Computed values

* Sr-Ca-Zn-Bi compound SrCaZn₄Bi₄ (space group C2/m, no. 12): optB86b-vdW density of states within about 0.4 eV of the Fermi level 0.098 states/eV per atom
* ordered Sn₀.₅Ge₀.₅Te (space group P4/mmm, no. 123): DFT-PBEsol (remark: doubtful: the cell and its end members may not have kept one structure) energy of mixing from SnTe and GeTe in the Fm-3m structure 29.16 meV/atom
* Mg-La-Cu compound MgLaCu₂ (space group Fm3̄m, no. 225), +3.6% isotropic strain within the (111) plane: HSE12s (remark: doubtful) energy relative to the unstrained cell 8.190 meV/atom
* TiGeO4 (space group Cmmm): rigid-ion Morse (force field) volume 9.9 Å³/atom
* B₃As₂Sb (space group Imm2, no. 44), +2.4% (010) biaxial strain, out-of-plane dimension fixed: DFT-PBEsol (remark: doubtful) mean electronic relative permittivity 10.89, long-wavelength refractive index (mean over directions) 3.299
* Sn₃Pb₅O₁₂ (tin lead oxide) (space group P1, no. 1), +0.5% isotropic strain within the (001) plane: DFT-r2SCAN longest distance from O to its first shell of neighbours 2.361 Å, strain normal to the (001) plane -0.392 %
* BaMg₃Te₄ (barium magnesium telluride) (space group P6₃/mmc, no. 194): DFT-PBEsol lowest optical phonon at the zone centre (negative if imaginary) 25.77 cm⁻¹, mean electronic relative permittivity 8.610, long-wavelength refractive index (mean over directions) 2.934
* ScZn₃GaSe₆ (scandium zinc gallium selenide) (space group R3m, no. 160): MACE-MPA-0 (machine-learned potential) (remark: without LO-TO splitting) highest zone-center phonon 283 cm-1
* 2H-ScCuO₂ (space group P6₃/mmc, no. 194), shear strain of +3.38% between the [0001] and [112̄0] directions: DFT-HSE06 computed band gap 3.69 eV [experiment: unstrained ScCuO2 (phase not stated): optical gap 3.3 eV]
* TaCuRhZn (space group I-4m2): DFT-PBEsol bulk modulus 202 GPa
* ZrW₅N₆ (zirconium tungsten nitride) (space group P3̄m1, no. 164): DFT-r2SCAN formation energy -0.14 eV/atom
* Fr2AsP2 (space group Fmmm): DFT-r2SCAN volume 39.5 Å³/atom